Calculated properties

With SevenNet-l3i5 (machine-learned potential), we obtain for PtNiH6 [R-3] a frequency of the lowest Γ-point optical mode (negative values denote imaginary frequencies) of -521.7 cm^-1. Calculations on WSe3 [Pm-3m] (+0.8% biaxial strain in the (001) plane) with PET-OMAD-S (machine-learned potential) yield an average volume per atom of 29.5 Å^3/atom. With BEEF-vdW, we obtain for Ag2CdSiS2Se2 [Fmm2] a hole effective mass (harmonic mean over directions) of 0.737 m0. With rev-vdW-DF2, we obtain for BiTaNa2O6 [R3] a theoretical min. direct gap of 1.592 eV. Calculations on Ag5Y [F-43m] with PBEsol yield a frequency of the lowest Γ-point optical mode (negative values denote imaginary frequencies) of 39.85 cm^-1. Calculations on Zn2MgSrGe2 [P-3m1] (-0.8% biaxial strain in the (0001) plane) with PET-MAD-S 1.6 (machine-learned potential) yield an average volume per atom of 20.6 Å^3/atom. With HSE12s, we obtain for RuVMo4 [P4/mmm] (on the lattice of Nb4VRu) a density of states within about 0.2 eV of the Fermi energy of 0.713 states/eV per atom. Calculations on Al3CuLu2 [Cm] with PBEsol yield a frequency of the lowest Γ-point optical mode (negative values denote imaginary frequencies) of 60.23 cm^-1, a total EPC strength λ of 0.455 and an electron mean free path λ (300 K) of 4.436 nm.